formula	case	method	remark	Δμz of the cell on adsorption, with z along the outward normal and positive meaning positive end outward [e Å]	zero-point energy correction to the adsorption energy [eV]	ΔS_ads (harmonic, 250 °C, 1 bar) [J/(mol K)]
a-HfO2 with a surface OH coverage of 6.7 per nm²	AsH3 adsorbed, 1.19 nm² cell	r2SCAN+rVV10	one patch of a glass that a learned potential made	0.08	0.04	-125
a-SiO2 with a surface OH coverage of 4.1 per nm²	pyrrole adsorbed, 1.45 nm² cell	r2SCAN+rVV10	one patch of a glass that a learned potential made; the reference surface relaxed to a lower form; the slab has a lower form	-0.12	0.04	-153